First-principles data

r2SCAN+rVV10 gives the (110) Fe2Co2Ni surface in #107 (6.9 Å film) a magnetic moment of 2.07 μB per atom.
DFT (r2SCAN) gives Se substituting for S (site 1 of 3) in Cu2ZnSnS4 in Pmn21 (1 in 16) a substitutional energy of 0.30 eV.
hybrid DFT (HSE06) gives a neutral Zn vacancy in Cd3Zn2S3Te2 in I-4m2 (30-atom cell) a computed maximum gap around the Fermi energy of 1.414 eV and a computed gap between the highest occupied and lowest unoccupied levels of 0.000 eV.
DFT-PBEsol predicts that Cr substituting for Mo (site 2 of 4) in VMo7 in P4/mmm (1 in 28) has a lattice parameter along the a axis of 4.383 Å, a lattice parameter c of 6.199 Å, a mean distance between the dopant and its 8 nearest neighbours of 2.647 Å and a relative change in volume per atom of -0.820 %.
HSE03 predicts that the (001) Ca2SiS4 surface in #70 (11.2 Å film) has an EA of 3.04 eV.
BEEF-vdW predicts that ScPd14Au in #123 has a density of states within about 0.4 eV of the Fermi energy of 1.359 states/eV per atom.
hybrid DFT (HSE06) predicts that AlB5N6 in #5 has a mean atomic volume of 6.5 Å³ per atom.
HISS predicts that CoIrPt4Al8 in #12 has a computed energy gap of 0.00 eV.
DFT (LDA) gives the (11-20) surface of Mn2Co2SiGe in P-6m2 (4.0 Å film) (remark: doubtful: it includes the strain energy of another functional's geometry) a surface formation energy of 2.45 J m-2.
DFT-PBEsol predicts that mercury at the indium position (Hg_In) in LaZnIn in #186 (1 in 8) has a density of states within about 0.4 eV of the Fermi energy of 0.590 states/eV per atom.
PBEsol+SOC predicts that the (0001) U2N3 surface in #164 (17.0 Å film) has a surface formation energy of 1.31 J m-2.
DFT (r2SCAN) predicts that Fe3Pt4Ni2 in C2/m has a magnetic moment of 1.39 μB per atom.
SevenNet-l3i5 (machine-learned potential) predicts that CaLaS2 in #123 has a mean atomic volume of 24.7 Å³ per atom.
DFT-PBEsol predicts that germanium at the aluminum position (Ge_Al) in In2GaAlAs4 in #160 (1 in 4) has a substitutional energy of 1.25 eV.
vdW-DF predicts that AgAuSn8 in #21 has a density of states within about 0.4 eV of the Fermi energy of 0.493 states/eV per atom and an enthalpy of mixing ΔH_mix from the Ccce end members AuSn4 and AgSn4 of 0.224 meV per atom.
DFT (r2SCAN) predicts that cobalt at the platinum position (Co_Pt) (site 3 of 4) in WPt9In2 in #123 (1 in 18) has a density of states within about 0.4 eV of the Fermi energy of 0.487 states/eV per atom, a spin polarisation near the Fermi level of -14.28 % and a largest local spin magnetic moment μ_spin of 1.999 Bohr magnetons.